[r2SCAN+D3(BJ)] Sc2ZrAl6 in P6/mmm, neutral Al-on-Zr antisite defect (Al_{Zr}), 54-atom cell: DOS within ~0.4 eV of EF = 0.330 states/eV per atom
[GGA-PBEsol] AuCu7Sn8 in P-3m1, neutral Cu vacancy (V_{Cu}) (site 2 of 4), 48-atom cell: DOS within ~0.4 eV of EF = 0.340 states/eV per atom